We ran RPBE on rescaled PBEsol geometries on B atom adsorption on the (111) surface of cubic Cu (copper) in Fm-3m, #225 (unreconstructed, with the B step (close-packed, with a triangular microfacet), on the vicinal (332) surface with terraces 11.7 Å wide, one B per 7.6 Å of step) (remark: the same calculation in r2SCAN+rVV10 missed its lab check) and found that its energy gain on moving from the preferred terrace site to the preferred step site (positive if more stable at the step) is 0.75 eV, its shift in step-edge energy per unit length for terrace-to-step transfer of boron is -96 meV/Å, its log₁₀(θ_step/θ_terrace) for the most favorable step and terrace sites in the dilute Boltzmann limit at 25 °C is 12.6, its log₁₀(θ_step/θ_terrace) for the most favorable step and terrace sites in the dilute Boltzmann limit at 200 °C is 7.9 and its log₁₀(θ_step/θ_terrace) for the most favorable step and terrace sites in the dilute Boltzmann limit at 400 °C is 5.6.